Relaxed structures from a DFT study of the reaction GaEt3 → GaEt2* + Et* (dissociative adsorption) on bare α-Al2O3(0001)

They can include metastable forms, forms that only their symmetry keeps from distorting, and reference structures, such as a clean host or a free molecule. Many lattices were held, and may come from another functional. Learned potentials proposed many of the starting structures, and made any amorphous part.

A slab (56 Al, 6 C, 1 Ga, 15 H and 84 O atoms), relaxed in r2SCAN+rVV10 with the first 35 atoms held:
162
Lattice="12.5758 0 0 -6.2879 10.891 0 0 0 25" pbc="T T F"
Al 0.001 0 6
Al 8.085 1.556 6
Al 3.594 3.112 6
Al -0.897 4.668 6
Al 7.187 6.224 6
Al 2.696 7.78 6
Al -1.796 9.335 6
O 11.002 0.59 6.137
O 1.299 1.069 6.137
O 3.871 1.453 6.137
O 6.511 2.146 6.137
O 9.383 2.625 6.137
O -0.621 3.009 6.137
O 2.019 3.702 6.137
O 4.892 4.181 6.137
O 7.464 4.565 6.137
O -2.472 5.258 6.137
O 0.401 5.737 6.137
O 2.972 6.121 6.137
O 5.612 6.814 6.137
O -4.091 7.293 6.137
O -1.519 7.677 6.137
O 1.121 8.369 6.137
O 3.994 8.848 6.137
O 6.565 9.233 6.137
O -3.37 9.925 6.137
O -0.498 10.404 6.137
O 2.074 10.789 6.137
Al 5.391 1.038 7.002
Al 0.899 2.594 7.002
Al 8.984 4.149 7.002
Al 4.492 5.705 7.002
Al 0.001 7.261 7.002
Al -4.491 8.817 7.002
Al 3.594 10.373 7.002
Al 2.697 0.52 7.28
Al 10.778 2.074 7.279
Al 6.289 3.631 7.283
Al 1.799 5.187 7.282
Al -2.695 6.744 7.281
Al 5.389 8.298 7.28
Al 0.9 9.854 7.282
O 4.278 0.066 8.283
O 6.788 0.559 8.279
O 9.592 0.933 8.273
O -0.21 1.627 8.273
O 2.303 2.119 8.278
O 5.104 2.49 8.283
O 7.872 3.174 8.286
O 10.381 3.676 8.283
O 0.612 4.048 8.283
O 3.38 4.729 8.277
O 5.892 5.228 8.276
O 8.7 5.602 8.283
O -1.116 6.29 8.284
O 1.399 6.782 8.28
O 4.204 7.148 8.27
O 6.973 7.841 8.276
O -3.087 8.343 8.281
O -0.29 8.713 8.281
O 2.475 9.399 8.28
O 4.997 9.891 8.266
O -4.773 10.267 8.271
Al -6.283 10.89 9.15
Al 8.084 1.546 9.17
Al 3.594 3.116 9.177
Al -0.9 4.676 9.169
Al 7.184 6.224 9.168
Al 2.699 7.775 9.175
Al -1.794 9.34 9.18
Al 5.393 1.041 9.579
Al 0.91 2.596 9.585
Al 8.976 4.157 9.595
Al 4.49 5.709 9.575
Al 0.005 7.266 9.578
Al -4.49 8.819 9.572
Al 3.587 10.349 9.6
O 11.189 0.478 10.406
O 3.808 8.721 10.433
O 8.387 0.135 10.483
O 1.112 0.971 10.456
O 3.882 1.666 10.48
O 6.691 2.032 10.477
O 9.218 2.518 10.474
O -0.633 3.236 10.459
O 2.198 3.593 10.471
O 4.709 4.096 10.482
O 7.463 4.784 10.458
O -2.296 5.13 10.502
O 0.207 5.645 10.484
O 2.983 6.318 10.478
O 5.778 6.702 10.479
O 8.299 7.206 10.466
O -1.504 7.884 10.486
O 1.29 8.258 10.472
O 6.58 9.441 10.462
O -3.199 9.815 10.479
O -0.675 10.323 10.489
Al 10.8 2.035 11.293
Al 2.68 0.53 11.47
Al 6.305 3.631 11.459
Al 1.795 5.185 11.474
Al -2.701 6.748 11.473
Al 5.363 8.329 11.477
Al 0.939 9.865 11.494
Al 7.177 6.24 11.734
Al 6.256 10.881 11.72
Al 8.127 1.548 11.764
Al 3.592 3.114 11.758
Al -0.911 4.668 11.757
Al 2.701 7.806 11.752
Al -1.79 9.347 11.76
O -0.422 1.576 12.509
O 6.996 0.467 12.642
O 2.463 2.01 12.624
O 5.124 2.703 12.614
O 7.717 3.088 12.582
O 0.603 4.235 12.614
O 3.189 4.635 12.627
O 6.083 5.116 12.629
O 8.7 5.836 12.592
O -1.304 6.187 12.638
O 1.577 6.673 12.61
O 4.213 7.371 12.624
O 6.777 7.762 12.608
O -2.922 8.241 12.617
O -0.27 8.934 12.625
O 2.329 9.336 12.571
O 5.123 9.813 12.559
O -4.797 10.503 12.619
O -2.201 10.873 12.616
Al 5.404 1.038 12.706
O 9.695 1.127 12.695
O 10.51 3.562 12.734
Al 4.495 5.709 12.699
Al 0.002 7.269 12.71
Al -4.502 8.838 12.712
Al 0.901 2.588 12.901
Al 8.908 4.216 13.007
Al 3.603 10.277 13.276
Ga 10.505 2.156 14.2
H 7.787 4.558 14.665
H 0.291 2.961 14.789
H 0.189 1.163 14.962
H 9.51 4.98 15.051
C -0.32 2.109 15.184
H 8.084 2.239 15.152
C 8.989 2.818 15.347
C 8.66 4.322 15.308
H 1.65 9.206 15.303
C 3.552 10.268 15.258
H 4.164 9.383 15.502
H 7.773 0.032 15.574
H 10.326 0.183 15.826
C 2.126 10.062 15.791
H 8.314 4.716 16.268
H 9.326 2.557 16.355
C -0.395 2.345 16.69
H -0.874 3.3 16.922
H 2.094 9.893 16.874
H 11.592 1.557 17.168
H 0.593 2.347 17.161

A slab (56 Al, 6 C, 1 Ga, 15 H and 84 O atoms), relaxed in r2SCAN+rVV10 with the first 35 atoms held:
162
Lattice="12.5758 0 0 -6.2879 10.891 0 0 0 25" pbc="T T F"
Al 0.001 0 6
Al 8.085 1.556 6
Al 3.594 3.112 6
Al -0.897 4.668 6
Al 7.187 6.224 6
Al 2.696 7.78 6
Al -1.796 9.335 6
O 11.002 0.59 6.137
O 1.299 1.069 6.137
O 3.871 1.453 6.137
O 6.511 2.146 6.137
O 9.383 2.625 6.137
O -0.621 3.009 6.137
O 2.019 3.702 6.137
O 4.892 4.181 6.137
O 7.464 4.565 6.137
O -2.472 5.258 6.137
O 0.401 5.737 6.137
O 2.972 6.121 6.137
O 5.612 6.814 6.137
O -4.091 7.293 6.137
O -1.519 7.677 6.137
O 1.121 8.369 6.137
O 3.994 8.848 6.137
O 6.565 9.233 6.137
O -3.37 9.925 6.137
O -0.498 10.404 6.137
O 2.074 10.789 6.137
Al 5.391 1.038 7.002
Al 0.899 2.594 7.002
Al 8.984 4.149 7.002
Al 4.492 5.705 7.002
Al 0.001 7.261 7.002
Al -4.491 8.817 7.002
Al 3.594 10.373 7.002
Al 2.695 0.521 7.282
Al 10.781 2.074 7.28
Al 6.29 3.631 7.281
Al 1.798 5.186 7.28
Al -2.695 6.741 7.281
Al 5.39 8.298 7.283
Al 0.9 9.853 7.281
O 4.276 0.061 8.285
O 6.787 0.56 8.28
O 9.596 0.928 8.278
O -0.21 1.618 8.273
O 2.301 2.112 8.282
O 5.102 2.489 8.283
O 7.865 3.174 8.279
O 10.378 3.672 8.269
O 0.616 4.048 8.27
O 3.384 4.733 8.275
O 5.892 5.23 8.279
O 8.693 5.603 8.279
O -1.11 6.291 8.271
O 1.405 6.786 8.278
O 4.207 7.155 8.277
O 6.972 7.841 8.287
O -3.091 8.339 8.286
O -0.288 8.714 8.282
O 2.48 9.399 8.279
O 4.997 9.896 8.284
O -4.775 10.266 8.281
Al 0.007 0.006 9.168
Al 8.083 1.553 9.168
Al 3.592 3.118 9.176
Al -0.9 4.667 9.152
Al 7.184 6.218 9.182
Al 2.7 7.78 9.171
Al -1.797 9.335 9.181
Al 5.387 1.041 9.576
Al 0.91 2.598 9.599
Al 8.98 4.155 9.59
Al 4.494 5.703 9.572
Al 0.001 7.26 9.57
Al -4.493 8.812 9.577
Al 3.595 10.368 9.593
O 9.191 2.51 10.446
O -0.618 3.218 10.426
O 2.216 3.599 10.448
O -2.287 5.154 10.447
O 8.373 0.11 10.475
O 11.19 0.496 10.467
O 1.094 0.973 10.487
O 3.882 1.657 10.481
O 6.681 2.026 10.485
O 4.713 4.095 10.485
O 7.468 4.778 10.468
O 0.22 5.646 10.463
O 2.993 6.321 10.483
O 5.778 6.695 10.488
O 8.3 7.196 10.49
O -1.503 7.881 10.482
O 1.291 8.251 10.47
O 3.809 8.741 10.459
O 6.581 9.44 10.482
O -3.21 9.808 10.493
O -0.686 10.318 10.487
Al 10.772 2.093 11.369
Al 2.675 0.539 11.49
Al 6.303 3.63 11.479
Al 1.794 5.165 11.469
Al -2.693 6.717 11.479
Al 5.385 8.307 11.47
Al 0.907 9.854 11.47
Al -0.01 0.021 11.748
Al -0.882 4.652 11.711
Al 2.695 7.778 11.743
Al 8.108 1.551 11.751
Al 3.581 3.107 11.753
Al 7.199 6.209 11.769
Al -1.802 9.332 11.762
O -2.024 3.539 12.52
O 6.985 0.449 12.632
O 9.647 1.125 12.637
O 2.446 2.014 12.601
O 5.115 2.697 12.615
O 7.715 3.081 12.609
O 0.622 4.228 12.573
O 3.188 4.629 12.63
O 6.074 5.108 12.63
O 8.717 5.775 12.636
O -1.295 6.163 12.617
O 1.577 6.663 12.609
O 4.212 7.377 12.63
O 6.783 7.746 12.619
O -2.917 8.214 12.621
O -0.276 8.919 12.618
O 2.289 9.299 12.596
O 5.151 9.807 12.592
O -4.792 10.49 12.64
O -2.206 10.86 12.624
Al 5.395 1.033 12.688
O -0.412 1.582 12.682
Al 4.492 5.706 12.67
Al -0.002 7.252 12.689
Al -4.493 8.823 12.684
Al 3.575 10.34 12.944
Al 9.01 4.131 12.952
Al 0.946 2.644 13.13
Ga 11.392 1.885 14.54
H 9.106 2.794 14.508
H 3.886 9.289 14.708
H 1.758 3.093 14.885
H -2.329 4.196 14.863
H 2.847 10.783 14.903
C 9.938 3.172 15.132
C 0.847 2.547 15.223
H 5.864 10.419 15.21
C 3.71 10.207 15.298
C 11.285 0.133 15.485
H 1.251 1.573 15.528
H -0.076 4.294 16.163
H 3.302 9.797 16.226
H 11.4 0.395 16.543
C 0.387 3.347 16.451
C 9.452 3.12 16.58
H 8.51 3.663 16.711
H 9.278 2.088 16.901
H -0.348 2.789 17.036
H 1.223 3.571 17.12
H 10.179 3.559 17.265

A slab (56 Al, 6 C, 1 Ga, 15 H and 84 O atoms), relaxed in r2SCAN+rVV10 with the first 35 atoms held:
162
Lattice="12.5758 0 0 -6.2879 10.891 0 0 0 25" pbc="T T F"
Al 0.001 0 6
Al 8.085 1.556 6
Al 3.594 3.112 6
Al -0.897 4.668 6
Al 7.187 6.224 6
Al 2.696 7.78 6
Al -1.796 9.335 6
O 11.002 0.59 6.137
O 1.299 1.069 6.137
O 3.871 1.453 6.137
O 6.511 2.146 6.137
O 9.383 2.625 6.137
O -0.621 3.009 6.137
O 2.019 3.702 6.137
O 4.892 4.181 6.137
O 7.464 4.565 6.137
O -2.472 5.258 6.137
O 0.401 5.737 6.137
O 2.972 6.121 6.137
O 5.612 6.814 6.137
O -4.091 7.293 6.137
O -1.519 7.677 6.137
O 1.121 8.369 6.137
O 3.994 8.848 6.137
O 6.565 9.233 6.137
O -3.37 9.925 6.137
O -0.498 10.404 6.137
O 2.074 10.789 6.137
Al 5.391 1.038 7.002
Al 0.899 2.594 7.002
Al 8.984 4.149 7.002
Al 4.492 5.705 7.002
Al 0.001 7.261 7.002
Al -4.491 8.817 7.002
Al 3.594 10.373 7.002
Al 2.699 0.518 7.279
Al 10.776 2.075 7.277
Al 6.291 3.632 7.282
Al 1.799 5.188 7.28
Al -2.696 6.744 7.28
Al 5.388 8.297 7.28
Al 0.9 9.853 7.281
O 4.278 0.062 8.283
O 6.789 0.555 8.279
O 9.596 0.929 8.277
O -0.208 1.622 8.281
O 2.301 2.115 8.286
O 5.106 2.487 8.278
O 7.871 3.174 8.278
O 10.385 3.672 8.28
O 0.613 4.045 8.282
O 3.377 4.727 8.279
O 5.887 5.231 8.271
O 8.699 5.605 8.279
O -1.113 6.293 8.278
O 1.399 6.781 8.28
O 4.201 7.149 8.27
O 6.972 7.847 8.277
O -3.089 8.345 8.281
O -0.289 8.712 8.281
O 2.476 9.399 8.281
O 4.996 9.894 8.277
O -4.772 10.274 8.281
Al 8.079 1.547 9.169
Al 3.604 3.114 9.173
Al -0.902 4.683 9.16
Al 7.18 6.225 9.171
Al 2.698 7.774 9.173
Al -1.793 9.336 9.18
Al -6.283 10.886 9.156
Al 5.397 1.036 9.582
Al 0.92 2.598 9.575
Al 8.965 4.167 9.601
Al 4.494 5.707 9.578
Al 0.001 7.265 9.581
Al -4.49 8.814 9.576
Al 3.582 10.348 9.605
O 11.191 0.491 10.438
O 9.201 2.508 10.44
O 7.449 4.789 10.435
O 3.809 8.722 10.438
O 8.393 0.135 10.494
O 1.095 0.995 10.51
O 3.885 1.661 10.472
O 6.691 2.027 10.471
O -0.615 3.223 10.457
O 2.194 3.587 10.481
O 4.71 4.087 10.475
O -2.282 5.127 10.476
O 0.209 5.638 10.476
O 2.983 6.316 10.477
O 5.776 6.708 10.475
O 8.298 7.207 10.465
O -1.509 7.879 10.486
O 1.292 8.253 10.468
O 6.577 9.453 10.467
O -3.203 9.816 10.484
O -0.676 10.313 10.485
Al 10.77 2.077 11.214
Al 2.7 0.519 11.474
Al 6.334 3.633 11.474
Al 1.794 5.187 11.464
Al -2.714 6.724 11.487
Al 5.363 8.316 11.478
Al 0.936 9.862 11.492
Al 3.624 3.115 11.743
Al -0.929 4.669 11.746
Al 7.189 6.221 11.741
Al 2.695 7.797 11.747
Al 6.256 10.871 11.738
Al 8.111 1.565 11.772
Al -1.787 9.33 11.76
O 6.995 0.458 12.639
O -0.418 1.586 12.638
O 2.519 1.994 12.622
O 5.138 2.697 12.613
O 7.742 3.105 12.562
O 10.479 3.52 12.642
O 0.588 4.232 12.609
O 3.185 4.625 12.625
O 6.07 5.115 12.613
O 8.704 5.793 12.567
O -1.303 6.176 12.636
O 1.572 6.662 12.607
O 4.205 7.368 12.628
O 6.776 7.756 12.606
O -2.921 8.232 12.621
O -0.269 8.923 12.625
O 2.314 9.319 12.571
O 5.116 9.812 12.568
O -4.795 10.498 12.634
O -2.189 10.86 12.62
Al 5.409 1.034 12.735
O 9.674 1.102 12.734
Al 4.489 5.705 12.719
Al -0.003 7.259 12.731
Al -4.5 8.827 12.725
Al 0.978 2.606 12.842
Al 8.874 4.227 13.263
Al 3.588 10.222 13.306
Ga 10.737 2.12 13.925
H 0.924 3.263 14.843
H 0.966 1.43 14.873
C 8.868 4.187 15.237
H 7.384 5.798 15.236
H 6.677 4.191 15.273
C 3.535 10.205 15.272
C 0.608 2.342 15.374
H 1.383 10.507 15.416
H 3.484 9.122 15.475
C -0.901 2.342 15.62
H 9.681 4.814 15.629
H 8.582 1.077 15.714
H 8.971 3.218 15.743
C 7.511 4.793 15.652
H 4.452 10.521 15.783
C 2.301 10.882 15.881
H -1.225 3.288 16.056
H 11.388 1.543 16.302
H 1.181 2.397 16.305
H 7.403 4.867 16.741
H 2.212 10.729 16.963

A slab (56 Al, 6 C, 1 Ga, 15 H and 84 O atoms), relaxed in r2SCAN+rVV10 with the first 35 atoms held:
162
Lattice="12.5758 0 0 -6.2879 10.891 0 0 0 25" pbc="T T F"
Al 0.001 0 6
Al 8.085 1.556 6
Al 3.594 3.112 6
Al -0.897 4.668 6
Al 7.187 6.224 6
Al 2.696 7.78 6
Al -1.796 9.335 6
O 11.002 0.59 6.137
O 1.299 1.069 6.137
O 3.871 1.453 6.137
O 6.511 2.146 6.137
O 9.383 2.625 6.137
O -0.621 3.009 6.137
O 2.019 3.702 6.137
O 4.892 4.181 6.137
O 7.464 4.565 6.137
O -2.472 5.258 6.137
O 0.401 5.737 6.137
O 2.972 6.121 6.137
O 5.612 6.814 6.137
O -4.091 7.293 6.137
O -1.519 7.677 6.137
O 1.121 8.369 6.137
O 3.994 8.848 6.137
O 6.565 9.233 6.137
O -3.37 9.925 6.137
O -0.498 10.404 6.137
O 2.074 10.789 6.137
Al 5.391 1.038 7.002
Al 0.899 2.594 7.002
Al 8.984 4.149 7.002
Al 4.492 5.705 7.002
Al 0.001 7.261 7.002
Al -4.491 8.817 7.002
Al 3.594 10.373 7.002
Al 2.695 0.52 7.282
Al 10.782 2.074 7.282
Al 6.289 3.631 7.28
Al 1.797 5.186 7.281
Al -2.694 6.742 7.281
Al 5.39 8.299 7.283
Al 0.9 9.853 7.281
O 4.278 0.059 8.281
O 6.788 0.559 8.278
O 9.596 0.932 8.282
O -0.212 1.621 8.275
O 2.299 2.112 8.28
O 5.103 2.49 8.277
O 7.868 3.174 8.28
O 10.379 3.673 8.275
O 0.612 4.047 8.276
O 3.385 4.734 8.273
O 5.895 5.23 8.28
O 8.695 5.602 8.279
O -1.112 6.287 8.278
O 1.404 6.783 8.28
O 4.206 7.154 8.277
O 6.972 7.842 8.282
O -3.091 8.339 8.283
O -0.287 8.711 8.281
O 2.48 9.4 8.278
O 4.997 9.899 8.285
O -4.775 10.268 8.28
Al 0.006 0.009 9.171
Al 8.082 1.551 9.171
Al 3.591 3.115 9.167
Al -0.899 4.664 9.167
Al 7.187 6.223 9.177
Al 2.699 7.782 9.17
Al -1.795 9.333 9.177
Al 5.389 1.037 9.573
Al 0.906 2.599 9.605
Al 8.982 4.151 9.576
Al 4.493 5.704 9.572
Al 0.003 7.256 9.574
Al -4.493 8.818 9.574
Al 3.598 10.374 9.597
O 2.216 3.603 10.444
O 8.37 0.11 10.47
O 11.192 0.502 10.475
O 1.094 0.972 10.484
O 3.886 1.657 10.464
O 6.681 2.024 10.477
O 9.194 2.52 10.465
O -0.622 3.215 10.453
O 4.714 4.093 10.476
O 7.477 4.774 10.475
O -2.299 5.144 10.467
O 0.216 5.638 10.472
O 2.992 6.321 10.484
O 5.781 6.7 10.481
O 8.297 7.202 10.481
O -1.505 7.881 10.477
O 1.293 8.25 10.47
O 3.808 8.742 10.457
O 6.581 9.443 10.477
O -3.206 9.81 10.486
O -0.684 10.313 10.482
Al 10.773 2.083 11.42
Al 2.681 0.536 11.474
Al 6.29 3.626 11.468
Al 1.794 5.162 11.474
Al -2.689 6.732 11.472
Al 5.381 8.317 11.465
Al 0.908 9.85 11.471
Al 3.585 3.108 11.735
Al -0.877 4.644 11.741
Al 2.694 7.778 11.743
Al -0.006 0.026 11.752
Al 8.103 1.537 11.75
Al 7.184 6.228 11.758
Al -1.797 9.335 11.758
O 6.977 0.444 12.631
O 9.637 1.117 12.635
O 2.461 2.007 12.566
O 5.111 2.697 12.609
O 7.691 3.069 12.6
O -2.031 3.542 12.57
O 0.63 4.219 12.599
O 3.192 4.624 12.627
O 6.071 5.112 12.618
O 8.705 5.809 12.624
O -1.296 6.168 12.616
O 1.578 6.661 12.613
O 4.213 7.377 12.629
O 6.777 7.758 12.616
O -2.915 8.221 12.617
O -0.275 8.915 12.617
O 2.292 9.299 12.597
O 5.15 9.809 12.58
O -4.786 10.491 12.637
O -2.203 10.859 12.619
Al 5.392 1.035 12.706
O -0.396 1.576 12.715
Al 4.49 5.707 12.689
Al -0.001 7.25 12.717
Al -4.491 8.825 12.69
Al 8.978 4.151 12.756
Al 3.578 10.34 12.96
Al 0.98 2.631 13.139
Ga -0.942 1.75 14.7
H 8.526 2.372 14.722
H 3.961 9.148 14.698
H 2.005 2.927 14.821
H 3.041 10.726 14.88
H -2.026 4.073 14.961
H 6.013 10.189 15.043
C 1.158 2.318 15.206
H 1.609 1.32 15.284
C 3.862 10.084 15.274
C 10.448 3.127 15.505
C 5.21 10.805 15.453
C 8.989 2.688 15.661
H 8.363 3.482 16.086
H 3.41 9.749 16.211
H 8.914 1.834 16.344
H 11.701 0.041 16.522
H -1.721 3.322 16.502
H 0.509 3.926 16.531
C 0.909 2.912 16.599
H 0.199 2.319 17.182
H 1.838 2.954 17.174

A slab (56 Al, 6 C, 1 Ga, 15 H and 84 O atoms), relaxed in r2SCAN+rVV10 with the first 35 atoms held:
162
Lattice="12.5758 0 0 -6.2879 10.891 0 0 0 25" pbc="T T F"
Al 0.001 0 6
Al 8.085 1.556 6
Al 3.594 3.112 6
Al -0.897 4.668 6
Al 7.187 6.224 6
Al 2.696 7.78 6
Al -1.796 9.335 6
O 11.002 0.59 6.137
O 1.299 1.069 6.137
O 3.871 1.453 6.137
O 6.511 2.146 6.137
O 9.383 2.625 6.137
O -0.621 3.009 6.137
O 2.019 3.702 6.137
O 4.892 4.181 6.137
O 7.464 4.565 6.137
O -2.472 5.258 6.137
O 0.401 5.737 6.137
O 2.972 6.121 6.137
O 5.612 6.814 6.137
O -4.091 7.293 6.137
O -1.519 7.677 6.137
O 1.121 8.369 6.137
O 3.994 8.848 6.137
O 6.565 9.233 6.137
O -3.37 9.925 6.137
O -0.498 10.404 6.137
O 2.074 10.788 6.137
Al 5.39 1.038 7.002
Al 0.899 2.594 7.002
Al 8.984 4.149 7.002
Al 4.492 5.705 7.002
Al 0.001 7.261 7.002
Al -4.49 8.817 7.002
Al 3.594 10.373 7.002
Al 2.698 0.521 7.281
Al 10.782 2.078 7.277
Al 6.289 3.633 7.281
Al 1.798 5.185 7.282
Al -2.695 6.742 7.281
Al 5.391 8.296 7.281
Al 0.897 9.852 7.279
O 4.281 0.061 8.283
O 6.793 0.554 8.282
O 9.595 0.926 8.281
O -0.214 1.618 8.28
O 2.302 2.112 8.28
O 5.107 2.487 8.279
O 7.868 3.175 8.277
O 10.38 3.673 8.276
O 0.612 4.045 8.278
O 3.384 4.734 8.272
O 5.889 5.235 8.27
O 8.7 5.604 8.281
O -1.116 6.291 8.278
O 1.399 6.784 8.278
O 4.203 7.16 8.279
O 6.971 7.846 8.28
O -3.089 8.342 8.281
O -0.287 8.713 8.284
O 2.479 9.398 8.285
O 4.995 9.894 8.282
O -4.771 10.266 8.279
Al 8.079 1.555 9.157
Al 3.599 3.118 9.174
Al -0.902 4.677 9.165
Al 7.181 6.225 9.172
Al 2.694 7.77 9.172
Al -1.797 9.333 9.18
Al -6.272 10.888 9.16
Al 5.388 1.039 9.578
Al 0.925 2.599 9.602
Al 8.967 4.171 9.604
Al 4.493 5.702 9.578
Al -0.004 7.258 9.58
Al -4.486 8.814 9.582
Al 3.589 10.353 9.576
O 9.203 2.511 10.435
O -0.631 3.224 10.437
O 2.222 3.601 10.437
O 7.446 4.789 10.437
O 8.399 0.112 10.507
O 11.186 0.478 10.455
O 1.093 0.97 10.479
O 3.888 1.658 10.471
O 6.695 2.026 10.47
O 4.719 4.091 10.476
O -2.281 5.114 10.49
O 0.208 5.641 10.467
O 2.982 6.325 10.475
O 5.776 6.707 10.477
O 8.3 7.202 10.468
O -1.508 7.877 10.486
O 1.293 8.254 10.471
O 3.807 8.753 10.479
O 6.576 9.448 10.477
O -3.2 9.816 10.487
O -0.676 10.315 10.484
Al 10.786 2.083 11.216
Al 2.689 0.547 11.493
Al 6.319 3.645 11.481
Al 1.779 5.149 11.469
Al -2.706 6.707 11.491
Al 5.393 8.301 11.465
Al 0.898 9.852 11.472
Al 0.018 0.024 11.746
Al 8.087 1.597 11.739
Al 3.59 3.111 11.747
Al 7.202 6.214 11.747
Al 2.684 7.754 11.742
Al -0.902 4.643 11.764
Al -1.804 9.33 11.76
O 7.002 0.462 12.635
O 9.672 1.126 12.63
O -0.391 1.609 12.643
O 2.46 2.016 12.584
O 5.128 2.701 12.608
O 7.743 3.115 12.571
O 0.617 4.196 12.55
O 3.193 4.636 12.614
O 6.075 5.122 12.628
O 8.711 5.782 12.568
O -1.302 6.16 12.638
O 1.565 6.651 12.613
O 4.21 7.378 12.626
O 6.782 7.754 12.608
O -2.916 8.219 12.626
O -0.277 8.915 12.618
O 2.266 9.271 12.619
O 5.168 9.822 12.611
O -4.778 10.486 12.639
O -2.188 10.863 12.622
Al 5.406 1.041 12.725
O 10.497 3.514 12.724
Al 4.493 5.709 12.724
Al -0.01 7.247 12.729
Al -4.49 8.819 12.738
Al 3.566 10.3 12.849
Al 1.01 2.659 13.26
Al 8.872 4.23 13.307
Ga 10.85 2.091 13.927
H 8.792 0.013 14.823
H 4.112 10.019 14.852
C 0.853 2.788 15.23
H 1.857 4.734 15.186
H 2.96 3.378 15.34
C 8.897 4.276 15.284
H 7.175 5.628 15.331
H 8.724 6.452 15.365
C 3.457 10.761 15.355
C 10.487 1.181 15.614
H -0.089 3.192 15.637
H 0.991 1.818 15.724
H 8.37 3.415 15.718
C 1.981 3.753 15.656
H 9.907 4.26 15.721
C 8.191 5.57 15.735
H 11.442 1 16.108
H 9.899 1.84 16.253
H 3.187 10.246 16.281
H 2.015 3.899 16.742
H 8.119 5.656 16.826

A slab (56 Al, 6 C, 1 Ga, 15 H and 84 O atoms), relaxed in r2SCAN+rVV10 with the first 35 atoms held:
162
Lattice="12.5758 0 0 -6.2879 10.891 0 0 0 25" pbc="T T F"
Al 0.001 0 6
Al 8.085 1.556 6
Al 3.594 3.112 6
Al -0.897 4.668 6
Al 7.187 6.224 6
Al 2.696 7.78 6
Al -1.796 9.335 6
O 11.002 0.59 6.137
O 1.299 1.069 6.137
O 3.871 1.453 6.137
O 6.511 2.146 6.137
O 9.383 2.625 6.137
O -0.621 3.009 6.137
O 2.019 3.702 6.137
O 4.892 4.181 6.137
O 7.464 4.565 6.137
O -2.472 5.258 6.137
O 0.401 5.737 6.137
O 2.972 6.121 6.137
O 5.612 6.814 6.137
O -4.091 7.293 6.137
O -1.519 7.677 6.137
O 1.121 8.369 6.137
O 3.994 8.848 6.137
O 6.565 9.233 6.137
O -3.37 9.925 6.137
O -0.498 10.404 6.137
O 2.074 10.789 6.137
Al 5.391 1.038 7.002
Al 0.899 2.594 7.002
Al 8.984 4.149 7.002
Al 4.492 5.705 7.002
Al 0.001 7.261 7.002
Al -4.491 8.817 7.002
Al 3.594 10.373 7.002
Al 2.696 0.52 7.283
Al 10.782 2.065 7.278
Al 6.282 3.631 7.281
Al 1.803 5.187 7.281
Al -2.693 6.749 7.28
Al 5.388 8.301 7.284
Al 0.899 9.852 7.284
O 4.277 0.063 8.282
O 6.783 0.552 8.276
O 9.584 0.95 8.286
O -0.213 1.63 8.271
O 2.304 2.119 8.277
O 5.106 2.489 8.275
O 7.878 3.167 8.281
O 10.387 3.685 8.282
O 0.622 4.045 8.276
O 3.39 4.731 8.274
O 5.915 5.224 8.296
O 8.695 5.599 8.286
O -1.131 6.271 8.302
O 1.392 6.779 8.282
O 4.208 7.146 8.273
O 6.972 7.847 8.274
O -3.09 8.339 8.279
O -0.297 8.704 8.282
O 2.473 9.404 8.282
O 4.992 9.901 8.269
O -4.776 10.269 8.271
Al 0.002 0.005 9.163
Al 8.058 1.531 9.186
Al 3.598 3.116 9.174
Al -0.861 4.653 9.173
Al 7.188 6.256 9.192
Al 2.697 7.776 9.177
Al -1.802 9.337 9.182
Al 8.982 4.141 9.475
Al 5.382 1.033 9.586
Al 0.917 2.589 9.598
Al 4.494 5.706 9.588
Al -0.008 7.267 9.591
Al -4.496 8.833 9.586
Al 3.592 10.361 9.614
O 11.183 0.501 10.423
O 3.806 8.721 10.429
O 8.388 0.154 10.489
O 1.111 0.965 10.452
O 3.877 1.666 10.471
O 6.682 2.021 10.463
O 9.225 2.59 10.526
O -0.626 3.24 10.453
O 2.204 3.604 10.459
O 4.716 4.085 10.478
O 7.553 4.729 10.529
O 0.181 5.634 10.48
O 2.979 6.319 10.476
O 5.802 6.693 10.48
O 8.29 7.214 10.468
O -1.524 7.879 10.492
O 1.285 8.258 10.471
O 6.57 9.45 10.461
O -3.198 9.822 10.478
O -0.679 10.31 10.484
O -2.395 5.075 10.594
Al 10.827 2.038 11.382
Al 2.673 0.536 11.469
Al 6.273 3.605 11.501
Al 1.798 5.182 11.478
Al -2.718 6.789 11.533
Al 5.357 8.346 11.482
Al 0.93 9.861 11.501
Al 12.541 0.002 11.742
Al 8.105 1.527 11.804
Al 3.579 3.114 11.751
Al -0.879 4.66 11.791
Al 7.163 6.275 11.798
Al 2.698 7.817 11.756
Al -1.795 9.356 11.761
Al 8.942 4.213 12.046
O 7.715 3.098 12.543
O 5.103 9.822 12.543
O 6.963 0.453 12.649
O -0.398 1.57 12.554
O 2.46 2.012 12.601
O 5.1 2.696 12.628
O 10.487 3.541 12.644
O 0.622 4.222 12.622
O 3.184 4.633 12.631
O 6.052 5.122 12.608
O 8.695 5.831 12.593
O -1.292 6.196 12.629
O 1.574 6.675 12.609
O 4.209 7.374 12.622
O 6.764 7.794 12.636
O -2.931 8.268 12.643
O -0.279 8.933 12.63
O 2.329 9.351 12.565
O -4.797 10.51 12.634
O -2.213 10.873 12.622
O 9.663 1.139 12.733
Al 5.383 1.038 12.769
Al 4.478 5.713 12.758
Al 0.005 7.275 12.766
Al -4.51 8.854 12.803
Al 0.91 2.578 12.997
Al 3.603 10.29 13.317
Ga 10.152 2.409 14.263
H 0.914 1.412 14.691
H 7.892 4.715 14.699
H 1.008 3.271 14.827
H 7.69 2.223 14.922
H 5.353 8.683 15.237
C 0.623 2.318 15.257
C 3.721 10.13 15.279
C 8.544 2.741 15.365
H 5.897 10.332 15.45
C -0.87 2.387 15.539
C 8.209 4.213 15.614
H 2.962 9.381 15.553
C 5.102 9.629 15.73
H 9.722 0.126 15.859
H 9.068 4.768 16.009
H -1.074 3.295 16.123
H 11.446 1.557 16.204
H 1.245 2.242 16.156
H 8.766 2.246 16.321
H 7.397 4.321 16.343
H 5.174 9.471 16.813
